| crystal | symmetry | case | method | result | measured |
|---|---|---|---|---|---|
| Sn2Fe3Cr3 | P-6m2 | under uniaxial strain of -1% in the [0001] direction | DFT (PBE) | unit-cell parameter a 5.516 Å; lattice parameter c 4.304 Å; density 8.213 g/cc; mean nearest-neighbor separation 2.476 Å; shortest Sn–X distance (X in the first shell) 2.764 Å; maximum first-shell bond length around tin 2.842 Å | - |
| ordered Hf0.5Zr0.5Si2 | Pmma | -0.5% isotropic strain within the (010) plane | DFT (PBE) | unit-cell parameter a 3.653 Å; cell parameter along the b axis 3.706 Å; lattice parameter c 14.62 Å; density 6.412 g/cc; mean nearest-neighbor separation 2.574 Å; shortest Si–X distance (X in the first shell) 2.406 Å | - |
| Pb3Se2Te | C2/m | Immm order | DFT (PBE) | unit-cell parameter a 7.760 Å; cell parameter along the b axis 13.41 Å; lattice parameter c 7.762 Å; density 7.923 g/cc; mean nearest-neighbor separation 3.113 Å | - |
| ordered LiFeP0.5As0.5 | P4mm | under uniaxial strain of -0.75% in the [001] direction | DFT (PBEsol) | unit-cell parameter a 3.709 Å; lattice parameter c 5.937 Å; density 4.706 g/cc; mean nearest-neighbor separation 2.360 Å; shortest P–X distance (X in the first shell) 2.195 Å; maximum first-shell bond length around phosphorus 2.195 Å | - |
| AlB2N3 | Cm | under uniaxial strain of +1% in the [001] direction | DFT (PBE) | unit-cell parameter a 5.820 Å; cell parameter along the b axis 2.639 Å; lattice parameter c 7.126 Å; density 2.839 g/cc; mean nearest-neighbor separation 1.546 Å; shortest B–X distance (X in the first shell) 1.483 Å | - |
| IrO2 | P42/mnm | - | DFT (PBEsol) | unit-cell parameter a 4.477 Å; lattice parameter c 3.156 Å; density 11.77 g/cc; mean nearest-neighbor separation 1.955 Å | a = 4.5, c = 3.15 Å (C4 (rutile) type), density 11.7 g/cm³ |
| zinc gallium sulfide | C2 | - | DFT (PBEsol) | unit-cell parameter a 7.455 Å; cell parameter along the b axis 10.38 Å; lattice parameter c 5.272 Å; density 3.832 g/cc | ZnGa2S4 (defect chalcopyrite, I-4): density 3.8 g/cm³ (structure assignment uncertain) |
| TiWO4 | Cmmm | under uniaxial strain of +2.4% in the [010] direction | DFT (PBEsol) | unit-cell parameter a 6.640 Å; cell parameter along the b axis 7.024 Å; lattice parameter c 2.813 Å; density 7.484 g/cc; mean nearest-neighbor separation 1.982 Å; shortest W–X distance (X in the first shell) 1.958 Å | - |
| GeSiO4 | P-6m2 | at 2 GPa | DFT (r2SCAN) | unit-cell parameter a 5.390 Å; lattice parameter c 8.797 Å; density 2.472 g/cc; mean nearest-neighbor separation 1.623 Å; shortest Ge–X distance (X in the first shell) 1.704 Å; maximum first-shell bond length around germanium 1.705 Å | - |
| InAu3Pd | P3m1 | - | DFT (r2SCAN) | unit-cell parameter a 4.492 Å; lattice parameter c 5.659 Å; density 13.64 g/cc; mean nearest-neighbor separation 2.700 Å | - |
| NiPtHf2Ge2 | P-4m2 | -1% isotropic strain within the (001) plane | DFT (PBE) | unit-cell parameter a 4.197 Å; lattice parameter c 6.141 Å; density 11.61 g/cc; mean nearest-neighbor separation 2.566 Å; shortest Pt–X distance (X in the first shell) 2.642 Å; maximum first-shell bond length around platinum 2.656 Å | - |
| AlTa4C3 MAX phase | - | -2.4% isotropic strain within the (0001) plane | DFT (r2SCAN) | unit-cell parameter a 3.050 Å; lattice parameter c 24.60 Å; density 13.18 g/cc; mean nearest-neighbor separation 2.257 Å; shortest Ta–X distance (X in the first shell) 2.147 Å; maximum first-shell bond length around tantalum 2.218 Å | unstrained AlTa4C3 (MAX phase, P63/mmc): a = 3.08, c = 23.7 Å; unstrained AlTa4C3 (β (413 MAX phase), P63/mmc): density 13.2 g/cm³ (theoretical density from lattice parameters) |